DFT results

compound & space group & system & functional & remark & result \\
\hline
step Ru(acac)2(CO)2* → Ru(acac)(CO)2* + acac* on an Ru(0001) slab carrying 5.7 preadsorbed CO per nm² & - & 1.59 nm² cell, acac: acetylacetonate & harmonic transition-state theory on r2SCAN+rVV10//rev-vdW-DF2 & the same calculation in rev-vdW-DF2 missed its lab check on clean surfaces' barriers; a lower path may have been missed; any barrier to entering the layer is left out; DFT didn't follow the whole path; may be too fast, as any rise to the separated fragments isn't counted & log10 of the reaction probability per collision from the gas (300 °C, if the layer doesn't block it) 0.0 \\
alpha-Al2O3 & R-3c, #167 & Si–O complex (Si_Al–O_i), charge -1, C1 symmetry, local vibrational mode: the 2nd highest of 2, mostly of atoms other than the defect's Si and O & DFT (r2SCAN) & its lab check passed, but had no case like this & harmonic wavenumber 951 cm-1; harmonic wavenumber (80-site cell, one k-point) 968 cm-1; harmonic wavenumber (³⁰Si in place of ²⁸Si at the defect's Si) 950 cm-1; harmonic wavenumber (¹⁸O in place of ¹⁶O at a nearby O) 927 cm-1 \\
the aqueous equilibrium [Ce(NO3)(H2O)8]³⁺ ⇌ [Ce(NO3)(OH)(H2O)6]²⁺ + H2O + H⁺ & - & ligand, in any protonation state: nitrate & ωB97M-V/SMD//B3LYP-D4 with 12 explicit outer waters & this method missed its lab check; the method's mean absolute error on like measurements is 1.6 log units & pKa at 25 °C -3.8; standard Gibbs energy of reaction at 25 °C -21.6 kJ/mol \\
zinc-blende ZnSe & F-43m & Cl on Se's site next to Li on Zn's site, charge 0 & DFT (r2SCAN) & - & Bader charge of Zn (mean over 3 atoms 3.1 Å from the defect's centre) 0.84 e; Bader charge of Se (mean over 3 atoms 3.2 Å from the defect's centre) -0.90 e; Bader charge of Zn (mean over 5 atoms 4.2 Å from the defect's centre) 0.80 e; Bader charge of Se (mean over 3 atoms 4.9 Å from the defect's centre) -0.80 e; Bader charge of Zn (mean over 2 atoms 5.2 Å from the defect's centre) 0.80 e \\
Ge & - & Al–As complex (Al_Ge–As_Ge), at the measured lattice, charge 0, C3v symmetry, local vibrational mode: the highest of 2, 2-fold degenerate & DFT (r2SCAN) & - & harmonic wavenumber 381 cm-1; harmonic wavenumber (64-site cell, one k-point) 386 cm-1 \\
MgF2(110) surface & - & reaction Mg(dmae)* + F* → Mg vacancy + MgF(dmae)(g) (dmae = 2-dimethylaminoethoxide) at a top Mg atom (originally bonded to 5 F), 1.58 nm² supercell & rev-vdW-DF2//r2SCAN+rVV10 & not checked against measurements & desorption energy of the etch product 5.73 eV \\
interstitial O near the interface of amorphous HfO2 on amorphous Al2O3 & - & 0.9 Å into the amorphous HfO2 from interface 1, bonded to 1 Hf + 1 O at charge +2, bonded to 2 Al + 1 Hf at charge -2 & TASK & one site in one model; includes a wider rearrangement of the stack; not converged with the cell's size; its depth differs with its charge; the same calculation in HSE06 missed its lab check & effective correlation energy U (charge 0) -0.10 eV; effective correlation energy U (charge -1) -0.05 eV \\
wurtzite AlN & P63mc & Sc on Al's site next to Si on Al's site, charge 0, spin 1/2, about C1 symmetry, nucleus: Al with 4 N at 1.87 to 1.94 Å, 2.97 Å from the atom with the most spin & PBEsol on HSE06 geometries & the isotropic part lacks core polarization & isotropic ²⁷Al hyperfine coupling a 10.8 MHz; axial ²⁷Al hyperfine coupling b (A∥ = a + 2b) 5.49 MHz \\